Calculated properties

r2SCAN+rVV10 gives CF3COOH precursor or reactant on an unpassivated monoclinic ZrO2(-111) surface (adsorbed as the whole molecule, 0.75 per square nanometre) (remark: at best metastable, as a reacted form is lower in r2SCAN+rVV10; a bond of the surface opens) a shortest adsorbate–surface O–Zr distance of 2.07 Å, a shortest adsorbate–surface C–O distance of 1.40 Å, a shortest O-H···O hydrogen bond length, from the adsorbate's H to the acceptor of 1.88 Å, a largest Δd(C-O) on adsorption of 0.138 Å, a largest Δd(O-H) on adsorption of 0.019 Å and a largest Δd(C-F) on adsorption of 0.014 Å.